DFT-PBEsol run on HfZrN2O (I4mm) finished: bulk modulus = 163 GPa
DFT-PBEsol run on orthorhombic Cr3 Cu1 Ir2 Zr6 (Cmmm) finished: bulk modulus = 160 GPa
DFT-PBEsol run on orthorhombic ordered In₀.₂Ga₀.₄Al₀.₄As (Imm2) finished: bulk modulus = 67 GPa
DFT-PBEsol run on defect chalcopyrite cadmium aluminum sulfide finished: bulk modulus = 41 GPa [observed: bulk modulus = 44.6 GPa (tetragonal)]
PET-OMAD-S (machine-learned potential) run on orthorhombic C1 Ti1 W1 (Pmn2₁) finished: bulk modulus = 240 GPa
DFT-PBEsol run on orthorhombic Nb2 O7 Pb2 (Cmc2₁) finished: bulk modulus = 87 GPa
DFT-PBEsol run on orthorhombic Ge1 Pb1 Si6 (Amm2) finished: bulk modulus = 76 GPa
DFT-PBEsol run on tetragonal ordered AuIn₀.₅Al₁.₅ (P4̄m2) finished: bulk modulus = 105 GPa